- reduced-density amorphous SiO2, one NO molecule, lowest-energy interstitial site of one cell, centre 3.28 Å from the nearest pristine host atom, shortest contact with the host N···O 3.12 Å, static configuration: r²SCAN+rVV10 (remark: the glass is a bond-switching model; the search can miss sites where the gas takes an electron or reacts) harmonic wavenumber of the guest with the glass held still (highest mode) 1990 cm-1, harmonic wavenumber of the guest with the glass held still (2nd highest mode) 90 cm-1, harmonic wavenumber of the guest with the glass held still (3rd highest mode) 80 cm-1, harmonic wavenumber of the guest with the glass held still (4th highest mode) 50 cm-1
- amorphous GeS2, one Ne atom, at one cell's bottleneck, in a ring of 9 Ge and 9 S atoms, centred 2.63 Å from the nearest atom of the undisturbed glass, closest contact Ne to S 2.94 Å, at the transition state: r²SCAN+rVV10 (remark: a learned potential made the glass) harmonic wavenumber of the guest with the glass held still (highest mode) 140 cm-1, harmonic wavenumber of the guest with the glass held still (2nd highest mode) 110 cm-1